formula & symmetry & functional & result \\
\hline
Ir$_{3}$K$_{2}$O$_{12}$Pa & C2 & r²SCAN & ⟨q$_{Bader}$⟩(K) 0.92 e; ⟨q$_{Bader}$⟩(Pa) 2.98 e; ⟨q$_{Bader}$⟩(Ir) 2.30 e; ⟨q$_{Bader}$⟩(O) -0.97 e \\
AuBaPdSn$_{2}$ & P4/nmm & r²SCAN & ⟨q$_{Bader}$⟩(Ba) 1.29 e; ⟨q$_{Bader}$⟩(Pd) -0.90 e; ⟨q$_{Bader}$⟩(Au) -0.83 e; ⟨q$_{Bader}$⟩(Sn) 0.22 e \\
HfMg$_{5}$Pd$_{6}$ & Immm & r²SCAN & ⟨q$_{Bader}$⟩(Mg) 1.58 e; ⟨q$_{Bader}$⟩(Hf) 1.69 e; ⟨q$_{Bader}$⟩(Pd) -1.60 e \\
GaHfZn & C2/m & r²SCAN & ⟨q$_{Bader}$⟩(Hf) 1.36 e; ⟨q$_{Bader}$⟩(Zn) -0.52 e; ⟨q$_{Bader}$⟩(Ga) -0.84 e \\
Hf$_{4}$IrRh$_{5}$ & C2/m & r²SCAN & ⟨q$_{Bader}$⟩(Hf) 1.72 e; ⟨q$_{Bader}$⟩(Rh) -1.08 e; ⟨q$_{Bader}$⟩(Ir) -1.44 e \\
Ga$_{2}$NiSr$_{2}$Zn & Ibam & r²SCAN & ⟨q$_{Bader}$⟩(Sr) 1.26 e; ⟨q$_{Bader}$⟩(Ni) -0.53 e; ⟨q$_{Bader}$⟩(Zn) -0.31 e; ⟨q$_{Bader}$⟩(Ga) -0.84 e \\
GeLaTi & I4/mmm & r²SCAN & ⟨q$_{Bader}$⟩(La) 1.18 e; ⟨q$_{Bader}$⟩(Ti) 0.78 e; ⟨q$_{Bader}$⟩(Ge) -1.96 e \\
Cr$_{5}$Se$_{4}$Te$_{4}$ & C2/m & r²SCAN & ⟨q$_{Bader}$⟩(Cr) 1.10 e; ⟨q$_{Bader}$⟩(Te) -0.56 e; ⟨q$_{Bader}$⟩(Se) -0.82 e \\
Br$_{5}$CsCuY & C2/c & r2SCAN+rVV10 & ⟨q$_{Bader}$⟩(Cs) 0.85 e; ⟨q$_{Bader}$⟩(Y) 2.08 e; ⟨q$_{Bader}$⟩(Cu) 0.57 e; ⟨q$_{Bader}$⟩(Br) -0.70 e \\
As$_{2}$La$_{6}$N & P2$_{1}$/c & r2SCAN+rVV10 & ⟨q$_{Bader}$⟩(La) 0.90 e; ⟨q$_{Bader}$⟩(As) -1.81 e; ⟨q$_{Bader}$⟩(N) -1.76 e \\
Ni2In-type H$_{2}$Sr & - & r²SCAN & ⟨q$_{Bader}$⟩(Sr) 1.48 e; ⟨q$_{Bader}$⟩(H) -0.74 e \\
CuSbTe$_{2}$ & Pnma & r2SCAN+rVV10 & ⟨q$_{Bader}$⟩(Cu) 0.20 e; ⟨q$_{Bader}$⟩(Sb) 0.53 e; ⟨q$_{Bader}$⟩(Te) -0.37 e \\
Mg5Ag4 & P63/mcm & r²SCAN & ⟨q$_{Bader}$⟩(Mg) 1.51 e; ⟨q$_{Bader}$⟩(Ag) -1.88 e \\
AlTe & Fmm2 & r2SCAN+rVV10 & ⟨q$_{Bader}$⟩(Te) -1.34 e \\
HfN$_{2}$Zr & P6$_{3}$/mmc & r²SCAN & ⟨q$_{Bader}$⟩(Hf) 2.22 e; ⟨q$_{Bader}$⟩(Zr) 1.63 e; ⟨q$_{Bader}$⟩(N) -1.92 e \\
Ir$_{4}$O$_{24}$Sr$_{11}$ & I4$_{1}$/a & r²SCAN & ⟨q$_{Bader}$⟩(Sr) 1.63 e; ⟨q$_{Bader}$⟩(Ir) 2.34 e; ⟨q$_{Bader}$⟩(O) -1.14 e \\